With DFT-PBEsol, we obtain for SrZrO3 (space group Pnma) (+1.5% uniaxial strain along [010], other dimensions held) a me* of 0.64 m₀.
Calculations on a sheet of SnPtS4 (+1% uniaxial strain along a shortest lattice vector) with DFT (LDA) yield a me* of 0.49 m₀.
Calculations on Al2 As1 Ga2 P3 (space group No. 42) (uniaxially strained by +2% along [010]) with DFT-PBE yield a me* of 0.18 m₀.
Calculations on alpha-quartz silicon(IV) oxide (space group No. 154) (under 20 GPa) with PBE+D3(BJ) yield a me* of 0.46 m₀. Experimentally, SiO2 (amorphous) has an electron mass of 0.5 m_e (film, tunnelling effective mass, thermally grown thin oxide, Fowler-Nordheim tunnelling).
Calculations on Al1 As1 Ga1 Sb1 (space group No. 156) with DFT-PBEsol (remark: doubtful: the gap is so narrow that the bands may be inverted) yield a me* of 0.11 m₀.
With DFT-PBEsol, we obtain for CrSi2 (chromium disilicide) (space group No. 181) (uniaxially strained by -2.4% along [0001]) a me* of 0.83 m₀. In the lab, unstrained CrSi2 (C40, P6222) shows an electron mass of 7 m_e (density-of-states, approximate).
Calculations on BaHI (barium hydride iodide) (space group No. 129) with DFT-PBE yield a me* of 0.46 m₀.
With PBEsol+U, we obtain for Ge1 Mg2 O6 Ti1 (space group No. 146) a me* of 1.29 m₀.